When ordered AlAs$_{0.5}$Sb$_{0.5}$ (space group P3m1, No. 156) is calculated with HSE06@PBE, the calculated energy band gap is 0.93 eV.
We ran PBE0@PBE on cesium strontium bromide (CsSrBr$_{3}$) (space group Pnma, No. 62) (+3% biaxial strain in the (001) plane, other dimensions held) and found that its calculated energy band gap is 6.20 eV.
We ran HSE06@PBE on PbCdTe2 (space group I4/mcm) (at 1.5 GPa) and found that its calculated energy band gap is 0.66 eV.
We ran HSE06@PBE on NaInS$_{2}$ (space group R$\bar{3}$m, No. 166) (on the lattice of NaBiS2) and found that its calculated energy band gap is 2.29 eV. Experiment gives unstrained NaInS2 (R-3m) a band gap of 2.3 eV.